Computed values

Task: estimate the HSE06 result for Ag on Zn's site next to F on O's site in wurtzite ZnO (P63mc) (charge +1, spin 1/2, about Cs symmetry, nucleus: Zn with 4 O at 1.95 to 1.99 Å, 3.06 Å from the atom with the most spin, mean of 2 alike) (remark: the isotropic part lacks core polarization).
Answer: ⁶⁷Zn principal hyperfine coupling constant (smallest in magnitude) -4.36 MHz, principal component of A(⁶⁷Zn) with the second-largest absolute value -6.58 MHz and largest-magnitude principal value of the ⁶⁷Zn hyperfine tensor -7.13 MHz